Computed values

Calculations on Rb3TaO8 (I-42m) with HSE06@PBE yield a computed direct band gap of 5.759 eV.

Calculations on a two-dimensional crystal of Sb2Te3 with r2SCAN+D3(BJ) yield a computed direct band gap of 1.092 eV.